Formula; Theory; Remark; Result
CHCCCH* → CHCCC* + H* on Mo(110); rev-vdW-DF2; this method missed its lab check; "energy barrier for the surface reaction from the adsorbed initial state 0.90 eV; transition-state energy referenced to the vapour-phase reactant -4.91 eV"
the reaction SiClF2* → SiClF* + F* on Si-terminated PtSi(011) (axes b < a < c); optB88-vdW//rev-vdW-DF2; the same calculation in rev-vdW-DF2 missed its lab check; energy barrier for the surface reaction from the adsorbed initial state 0.65 eV
the reaction CH2NCCH* → CH2NCC* + H* on Ni/Si-terminated NiSi(111); rev-vdW-DF2; "this method missed its lab check; the surface itself rearranges; the barrier may be too low, as DFT didn't follow the whole path"; "energy barrier for the surface reaction from the adsorbed initial state 1.67 eV; transition-state energy referenced to the vapour-phase reactant -2.08 eV"
SiCl₃(ads) → SiCl₂(ads) + Cl(ads) on Si-terminated C54-phase TiSi₂(111); rev-vdW-DF2; this method missed its lab check; energy barrier for the surface reaction from the adsorbed initial state 0.19 eV
the reaction Sc(CH3C(CH2)CH3)Cl2* → ScCl2* + CH3C(CH2)CH3* on Al/Sc-terminated Al3Sc(111); RPBE//rev-vdW-DF2; only an estimate, as no saddle converged; energy barrier for the surface reaction from the adsorbed initial state 0.47 eV
dissociation of adsorbed CH₄ into CH₃* and H* on Si-terminated t-MoSi₂(112) (tetragonal); rev-vdW-DF2; this method missed its lab check; "energy barrier for the surface reaction from the adsorbed initial state 1.44 eV; transition-state energy referenced to the vapour-phase reactant 1.30 eV"
RuF₂* → RuF* + F* on the Al-terminated RuAl(100) surface; r2SCAN+rVV10//rev-vdW-DF2; "the same calculation in rev-vdW-DF2 missed its lab check; the barrier may be too low, as DFT didn't follow the whole path; an earlier saddle may be higher"; energy barrier for the surface reaction from the adsorbed initial state 0.26 eV
OH* dissociation to H* and O* on the Rh(211) surface; optB88-vdW//rev-vdW-DF2; the same calculation in rev-vdW-DF2 missed its lab check; energy barrier for the surface reaction from the adsorbed initial state 1.01 eV